{"formula": "3C-SiC", "sg": "F-43m", "case": "+2.25% shear strain between [110] and [001]", "observed": "unstrained SiC (cubic, F-43m): refractive index = 2.65 (at 589 nm)", "xc": "HSE06+BSE", "refractive index at 589 nm with excitons": 2.742}
{"formula": "Cs3Au2I", "sg": "P4/mmm", "xc": "SevenNet-0 (machine-learned potential)", "formation energy [eV/atom]": -0.76}
{"formula": "Au1 Mg2 Pt1 Sb2", "sg": "P-4m2, #115", "xc": "DFT-PBEsol", "bulk modulus [GPa]": 92}
{"formula": "Au1 Ba2 Cu1", "sg": "R3m, #160", "xc": "HSEsol", "calculated band gap [eV]": 0.00}
{"formula": "B6 Mo2 W1", "sg": "R-3m, #166", "xc": "PET-MAD-S 1.6 (machine-learned potential)", "remark": "doubtful: the cells may differ in a second way, such as a distortion that only some of them made, so their differences needn't come from the stated change", "highest zone-centre vibration of the computed cell [cm⁻¹]": 808.0}
{"formula": "Ge1 Si1 Sn2", "sg": "Fmm2, #42", "case": "biaxially strained by -1.5% in the (100) plane, cell otherwise fixed", "xc": "DFT (LDA)", "density of states within about 0.2 eV of the Fermi level [states/eV per atom]": 0.117}
{"formula": "Al5 Cu1", "sg": "C2/m, #12", "xc": "optPBE-vdW", "volume [Å³/atom]": 15.8}
{"formula": "Sr6AsN", "sg": "C2/m", "xc": "DFT (LDA)", "density of states within about 0.2 eV of the Fermi level [states/eV per atom]": 0.718}